First-principles data

* Sn2Nb3Ti3 (space group R32), non-spin-polarized: DFT-r2SCAN energy of formation -0.28 eV/atom
* In2Hg2Te (space group R-3m), (01-18)-oriented surface: r²SCAN+rVV10 surface energy 0.49 J/m2
* Hf4MgN5 (space group I4/m): DFT-r2SCAN density 11.84 g/cm³, energy above competing phases 17 meV/atom, cohesive energy 6.94 eV/atom, states at Fermi level 0.19 per eV per atom
* Ba2AgInO4 (space group P4/mbm): DFT-r2SCAN shear modulus 26 GPa, Young's modulus 71 GPa
* RhCaO3 (space group Cmcm): DFT-r2SCAN (remark: the magnetic order is undecided) net moment 0.20 μB/atom
* LiAgCl4 (space group C2/c), (11-2) surface: r²SCAN+rVV10 surface energy 0.26 J/m2
* PbBe2SiP4 (space group I-4): DFT-r2SCAN density 4.19 g/cm³, energy above competing phases 125 meV/atom, cohesive energy 3.83 eV/atom
* ZrPbO4 (space group P2/c), temperature: 300, grain: 20: Boltzmann equation in r²SCAN mean lattice thermal conductivity at 300 K by the Boltzmann equation in r2SCAN 8.97 W/(m K), lattice thermal conductivity in its worst direction at 300 K by the Boltzmann equation in r2SCAN 6.97 W/(m K), ratio of the best direction's lattice thermal conductivity to the worst's at 300 K by the Boltzmann equation in r2SCAN 1.48, mean width of the phonons, as a share of their frequency, at 300 K by the Boltzmann equation in r2SCAN 1.75 %, share of the lattice thermal conductivity that is tunnelling between modes at 300 K by the Boltzmann equation in r2SCAN 4.08 %, mean lattice thermal conductivity in r2SCAN at 300 K in grains of 20 nm 3.61 W/(m K)